DFT results

monoclinic ordered NbWS$_{2.5}$TeSe$_{0.5}$ (No. 6)
functional: PET-OMat-S (machine-learned potential)
remark: doubtful: it includes the strain energy of another functional's geometry
energy relative to the composition-weighted average of Nb$_2$W$_2$S$_5$Se$_3$ and Nb$_2$W$_2$S$_5$Te$_3$ in their Pm forms: -1.936 meV per atom